At the DFT-r2SCAN level, the (010) surface of CuP4 (P21/c) (7.3 Å film) shows an E_vac − EF of 5.20 eV.

At the DFT-HSE06 level, a neutral vacancy on the Ca sublattice (V_Ca) in Ca2ScAg3 (#123) (24-atom host supercell, chemical potentials taken from the elemental phases) (remark: doubtful: it includes the strain energy of another functional's geometry) shows an E_f of 1.55 eV.